First-principles data

With DD-r²SCAN, we obtain for interstitial Zr in baddeleyite (ZrO₂) (most stable geometry for each charge state) (remark: a doubtful state; not checked against measurements) a lowest principal value of the elastic dipole (positive if it expands the crystal) (charge +4, Fermi level at the valence band top) of 13.3 eV, a middle principal value of the elastic dipole (positive if it expands the crystal) (charge +4, Fermi level at the valence band top) of 28.3 eV and a highest principal value of the elastic dipole (positive if it expands the crystal) (charge +4, Fermi level at the valence band top) of 33.3 eV. Calculations on a surface O atom (bonded to Si, and to Si of the adsorbate; level with the adsorbate-free surface's top heavy atom) beside the adsorbed product of the step O-SiMe2(NMe2)* + H → O-SiMe(NMe2)(CH2)* + H2 (earlier: SiMe2(NMe2)2 binds at O-H and loses NMe2 as HNMe2) on SiO₂(101) (α-cristobalite, single SiOH: 4.9 nm⁻²) (adsorbed at an areal density of 0.61/nm²) with HSE06 ΔSCF on r²SCAN+rVV10 geometries (remark: its lab check passed, but had no case like this; the product may have lower forms) yield a core-level O 1s binding energy (from the vacuum level of the adsorbate-free surface, calibrated to one measured line) of 537.69 eV and a core-level O 1s binding-energy shift (relative to the substrate's own line) of -0.27 eV. With r²SCAN with HSE06 band edges + a polaron self-interaction correction, we obtain for Cl at an interstitial site in argutite (GeO₂) (under the most favourable growth conditions for the dopant, Δμ_Cl = -1.2 eV relative to the elemental phase) (remark: a lower state may be missing; not checked against measurements) a formation energy with Fermi level at valence band top (charge 0) of 10.36 eV. With HSE06 on r²SCAN+rVV10 geometries, we obtain for layered hexagonal (held flat) Al0.75Sc0.25N with Y on 16.7% of the cation sites (clamped to the wurtzite phase's (0001) plane at 0% biaxial strain, one quasi-random Al28Sc12Y8N48 cell) (remark: not checked against measurements) an energy relative to the wurtzite film of 232.9 meV per formula unit.